Formula & Space group & System & Method & Remark & Result \\
\hline
amorphous In-Ga-Zn oxide (In:Ga:Zn = 2:1:3) & - & Zn atom (neighbours O at 1.88, 1.89 and 1.91 Å; nearest metal Ga at 3.20 Å; 2.55 Å from the defect) at an O vacancy (charge +2; the missing O was bonded to 1 Ga and 3 Zn; nearest metals Zn at 2.3 Å, Zn at 2.4 Å, Zn at 2.6 Å, Ga at 3.0 Å and Zn at 3.4 Å) & HSE06 ΔSCF on r²SCAN geometries & not checked against measurements; a learned potential made the glass; without the cell's charged background, about 0.2 eV higher per unit of positive charge & Zn 2p core-level shift (CLS) from the mean Zn binding energy in the pristine film 0.85 eV \\
OH-terminated α-Al2O3(0001) with 15.3 bridging OH nm⁻² & - & band of the Al-O stretch of OH bonded to two Al (3 modes per cell) at the reacting site after the step O-H* + HfBr4 → O-HfBr3* + HBr, cell area 1.4 nm² & PBEsol & such values missed their lab check in r2SCAN+rVV10; the product may have lower forms; less sure, as it couples to atoms that were held & harmonic vibrational frequency (intensity-weighted average) 683 cm-1 \\
InGaZnO4:Re (R3m, 11.1% substitution on the In site, [Re] = 1.4×10²¹ cm⁻³) & - & crystalline, separate Ga and Zn layers, periodic dopants (q = 0), undoped r2SCAN cell, w/o SOC & r2SCAN & the same calculation in HSE06 missed its lab check & optical effective mass along the c axis (undoped host, rigid bands, same electron concentration) 0.519 m₀; Drude effective mass transverse to the c axis of the dopant-free host with the same number of electrons in rigid bands 0.444 m₀ \\
a shorted capacitor of wurtzite Al0.67Sc0.33N (0001) between Mo(110) electrodes & - & 8 cation planes thick, ordered alloy with zigzag chains of the rarer cation, bcc Mo strained to fit the film, abrupt single-domain model, polarized from bottom to top, with one N vacancy in the layer of cation plane 7 from the bottom, one per 83 Å², neutral cell, planes counted from the interface that the polarization points away from & r²SCAN+rVV10 & not checked against measurements & average cation Bader charge in cation layer 1 2.18 e; average cation Bader charge in cation layer 2 2.23 e; average cation Bader charge in cation layer 3 2.23 e; average cation Bader charge in cation layer 4 2.23 e; average cation Bader charge in cation layer 5 2.23 e; average cation Bader charge in cation layer 6 2.22 e \\
hydroxylated monoclinic ZrO2(-111), with 4.5 bridging OH per nm² & - & surface Zr atom (bonded to 6 O and H; 1.6 Å below the adsorbate-free surface's top heavy atom; one of 2 alike) beside intact adsorbed SiH4, coverage 0.75 per nm² & r²SCAN ΔSCF on r²SCAN+rVV10 geometries & its lab check passed, but had no case like this; its calibration, in a metal, may not carry over; a bond of the surface opens; less sure for a transition metal in a compound & Zr 3d5/2 binding energy (referenced to the vacuum level of the adsorbate-free surface, calibrated to one measured line) 186.05 eV \\
aqueous reaction Si(OH)2(NHSiH3)(OP(O)(OH)2) + H2O2 → SiH3(NH2) + Si(OH)2(OOH)(OP(O)(OH)2) & - & 1 molar in pure water, molecules treated as undissociated, explicit solvent omitted & r²SCAN-D4/SMD//B3LYP-D4 & checked against only a few measurements & ΔrG(25 °C) -17.7 kJ mol⁻¹ \\
β-Si3N4 & - & carbon-aluminum pair (C_Si–Al_Si), energetically preferred configuration in each charge state & DD-r²SCAN & the pair may not be bound; not checked against measurements & relaxation volume for q = -2, EF at the VBM 1.4 Å3; relaxation volume (charge state -2, electron reservoir at the CBM) -3.1 Å3 \\
Hf adatom on a free-standing GaSe monolayer containing a single top-layer Se vacancy & - & - & RPBE on r²SCAN+rVV10 geometries & the same calculation in r2SCAN+rVV10 missed its lab check; the highest hop lies on one face, not in the crossing & relative energy of the permeation transition state (reference: isolated atom) -1.76 eV; energy of the penetration transition state referenced to the adatom on the pristine sheet -1.29 eV \\
bare MgO(100) surface & - & ordered monolayer of the carboxylic acid C11H5F17O2 (R-COOH → RCOO* + H*, R = 1H,1H,2H,2H-perfluorodecyl, H* on a surface anion), Γ = 3.79 molecules nm⁻², 2/cell & rev-vdW-DF2 & - & gauche defect count of the molecular tails 0 per cell; mean count of surface attachment bonds 2 per molecule; mean bonding distance between oxygen in the molecule and magnesium in the surface 2.06 angstrom \\
Hf & P63/mmc & In migration by the vacancy mechanism, on Hf's site, paired with a vacancy of Hf & optB86b-vdW on r²SCAN geometries & not checked against measurements & in-plane migration barrier, (001) plane 0.92 eV; upper bound on the migration barrier for three-dimensional diffusion 1.01 eV; peak energy of the highest impurity–vacancy exchange step, measured from the most strongly bound impurity–vacancy pair 0.92 eV; solute–vacancy binding enthalpy at 0 K (positive when the pair is bound) 0.09 eV \\
amorphous oxide with a metal composition of In:Ga:Zn = 4:1:1 & - & O atom (bonded to 2 In, 1 Ga and 1 Zn; 3.89 Å from the defect) at an O vacancy (charge +2; the missing O was bonded to 2 In, 1 Ga and 1 Zn; nearest metals Zn at 2.2 Å, Ga at 2.3 Å, In at 2.5 Å, In at 2.5 Å and Ga at 3.2 Å) & HSE06 on r²SCAN geometries & such values missed their lab check; a learned potential made the glass; includes a lasting rearrangement of the glass & ¹⁷O QCC (C_Q) -1.97 MHz \\
hydroxylated bixbyite In2O3(111), with 3.4 bridging OH per nm² & - & F atom (in F5Mo; bonded to Mo; accepting an H bond from O; one of 4 alike) of reacted MoF6 (split into F5MoO (with O from the slab, on In) and F (on In)), coverage 0.56 per nm² & r²SCAN on r²SCAN+rVV10 geometries & other products may be lower; less sure, as electrons probably drifted into a level that the hole pulls down & Bader atomic charge q(F) in the core-hole final state, hole charge counted 0.04 e; Bader electrons gained by the adsorbate upon core-hole creation (overestimates the charge transfer) 0.46 \\
clean Si0.5Ge0.5(100)-p(2×2) with buckled dimers & - & Cl atom (bonded to Hf; one of 2 alike) of intact adsorbed HfCl4, adsorbed at an areal density of 0.82/nm² & r²SCAN on r²SCAN+rVV10 geometries & one random arrangement of the alloy & ground-state QTAIM charge of Cl -0.57 e \\
reaction Ru(Me-amd)2(CO)2* → Ru(Me-amd)(CO)2* + Me-amd* on Al-terminated RuAl(100) precovered with 1.9 Me-amd per nm² & - & 1.61 nm² cell, Me-amd: N,N'-dimethylacetamidinate & rev-vdW-DF2 & this method missed its lab check on clean surfaces' barriers; any barrier to entering the layer is left out; DFT didn't follow the whole path & saddle-point energy with respect to the gaseous reactant -1.27 eV \\
the aqueous cleavage of the Si-O bond of SiF3-OHf(OH)3 (a cluster model of a silicate of Hf) by acid hydrolysis with H3O⁺ & - & 3 further explicit waters, etchant at 1 mol/L, associative path & ωB97M-V/SMD//B3LYP-D4 & this method missed its lab check; includes the metal's uptake of water; the metal may hold too few waters; forms with a further bridge, which can be much lower, were left out & free energy of the product complex with respect to the isolated reactants at 25 °C -41.1 kJ mol⁻¹ \\
InGaZnO4 (amorphous) & - & O atom (neighbours Ga at 1.84 Å (which has 4 O), Zn at 2.02 Å (4 O), In at 2.11 Å (5 O); 3.22 Å from the defect) at an O vacancy (charge +2; the missing O was bonded to 4 Zn; nearest metals Zn at 2.3 Å, Zn at 2.4 Å, Zn at 2.4 Å, Zn at 3.3 Å and Zn at 3.4 Å), spectral broadening 1 eV, measured ZnO peak used as the energy calibration standard & LAK with a full core hole on r²SCAN geometries & not checked against measurements; a learned potential made the glass & absolute height of the 1st of 3 peaks in the oxygen K-edge absorption spectrum 1.51 Mb; O K-edge XAS intensity at the top of peak 2 of 3 (as a cross section) 0.52 Mb; peak absorption cross section σ_peak at the oxygen K edge (3rd peak out of 3) 0.56 Mb \\
hexagonal La2O3(0001), originally bare, with an adsorbed HCl density of 5.8 nm⁻² & - & 1.20 nm² surface cell & RPBE//r²SCAN+rVV10 & a rebuilt layer, which a real surface needn't reach & ΔE_vac vs. the unmodified surface (referenced to the potential deep in the slab) 1.23 eV \\
Si(100)-(2×1) with coadsorbed OH and H (one pair per dimer, all OH along one edge of the dimer row) & - & band of the bend of OH bonded to Si (mixed with the Si-O stretch of OH bonded to Si; motion of the slab's own bonds; one mode per cell) at the reacting site after the step O-H* + O-MoO2Cl* → (O)2MoO2* + HCl (earlier: MoO2Cl2 binds at O-H and loses Cl as HCl), cell area 1.2 nm² & PBEsol & the product may have lower forms & harm. freq. 860 cm-1 \\
otherwise clean (110)-oriented InP surface & - & reaction H2(g) + Cl* → H* + HCl(g) (exchange with a surface group; the molecule's H atom bonds to the surface group's Cl atom, and the rest of the molecule stays on the surface) at a surface In atom, neighbouring P capped by H, 1.47 nm² simulation cell & r²SCAN+rVV10 & not checked against measurements & E_rxn (separated products vs. separated reactants) 1.25 eV \\
monoclinic HfO2 & P21/c & Ti on Hf's site next to interstitial O, charge -1, spin 1/2, about C1 symmetry & r²SCAN on HSE06 geometries & this charge is never the stable one & total hafnium spin population -0.04 electrons; total oxygen spin population 1.04 electrons; total titanium spin population 0.00 electrons \\
hexagonal GaN & - & fluorine-beryllium pair (F_N–Be_Ga), energetically preferred configuration in each charge state & r2SCAN & not checked against measurements & relaxation volume for q = -1, EF at the VBM -2.2 Å3; relaxation volume (charge state -1, electron reservoir at the CBM) -7.9 Å3; ∂E^f/∂ε_biax, (001) plane, tensile ε > 0, q = -1, EF = VBM 63 meV/%; dE_f/dε for uniaxial stress ∥ [100] (ε > 0 in tension, q = -1, EF = E_VBM, min. over orientations) -44 meV/%; max. dE_f/dε over orientations (uniaxial stress ∥ [100], tensile ε > 0, q = -1, EF = E_VBM) 152 meV/% \\
a-ZrO2/a-Al2O3 stack & - & O atom (bonded to 1 Al at 1.82 Å and 2 Zr at 2.09 to 2.11 Å; 0.2 Å from the defect's centre; at the interface) at an O vacancy (charge +1; spin moment 1 μB; 0.1 Å into the amorphous Al2O3 from the interface) in a stack & PBEsol ΔSCF on HSE06 geometries & atoms' shifts narrowly missed their lab check; one small model of the interface; the mean of any spin-split line; atoms move off their sites; the defect has rebonded away from its first site & O 1s CLS vs. mean BE inside defect-free a-ZrO2 0.71 eV \\
rutile SnO2 & - & mercury substituting for tin (Hg_Sn), M_tot = 1 μ_B at q = +1, M_tot = 2 μ_B at q = 0 & HSE06 + one-dimensional multiphonon theory & other routes probably dominate; such values missed their lab check badly, and real capture can be far faster & direct MPE electron capture cross section at 300 K (initial charge +1) 1.3e-18 cm²; direct MPE electron capture cross section at 150 K (initial charge +1) 6.1e-19 cm²; direct MPE electron capture cross section at 450 K (initial charge +1) 3.8e-18 cm²; nonradiative electron capture coefficient at 300 K, direct multiphonon emission, for a center initially in charge state +1 3.1e-11 cm³/s; apparent activation energy for thermally activated electron capture, from σn(T) near 300 K, capture at charge +1 0.06 eV; direct NMP hole capture cross section, 300 K, charge state 0 2e-18 cm² \\
reactant complex of the gas-phase ligand exchange Ni(acac)2 + SiCl4 → Ni(acac)Cl + SiCl3OC(CH3)(CHC(CH3)(O)) & - & triplet; acac: acetylacetonate & ωB97X-D3(BJ) & - & d(Ni–O) for the bond broken by the reaction 1.93 angstrom; bond order (Mayer) of the Ni–O bond broken on going from reactants to products 1.01; d(Si–Cl) for the bond broken by the reaction 2.03 angstrom; bond order (Mayer) of the Si–Cl bond broken on going from reactants to products 1.18; r(Ni–Cl) for the bond made in the reaction 2.87 angstrom; MBO of the Ni–Cl bond that forms in the reaction 0.12 \\